DFT results

* hydroxylated (101) surface of α-cristobalite SiO2, 4.9 OH nm⁻², all single silanols, reaction O-WCl4* + Si2H6 → O-WHCl3* + SiH2(SiH3)Cl (ligand swap with a co-reactant; following O-H* + WCl5 → O-WCl4* + HCl; the grafted W is bonded to one O and one OH of the surface), slab model with a 1.63 nm² lateral cell: r²SCAN+rVV10 (remark: not checked against measurements; the reference surface relaxed to a lower form) adsorption energy before reaction (negative if bound) -0.36 eV, reaction energy (from the separated reactants to the separated products) 0.43 eV, reaction energy (from the separated reactants to the separated products, at the best site found) 0.35 eV, reaction energy (from the separated reactants to the adsorbed products, before desorption) -0.15 eV, desorption energy of the gaseous product 0.57 eV